Simulation summary

Compound & Space group & System & Functional & Remark & Result \\
\hline
Sc$_{6}$AlN$_{7}$ & Immm & -1.6% isotropic strain within the (001) plane & HSE06 & without LO-TO splitting & highest zone-center phonon frequency 748 cm-1 \\
V$_{5}$Al & Cmmm & with the lattice vectors of Nb$_{5}$Al & HSE06 & - & lowest optical phonon at the zone centre (negative if imaginary) -102.3 cm⁻¹ \\
ZnRh2NiC & P4/mmm & - & vdW-DF-cx & - & volume 12.0 Å³/atom \\
MoAlO$_{4}$ & Cmmm & - & LDA & - & density of states within about 0.2 eV of the Fermi level 0.225 states/eV per atom \\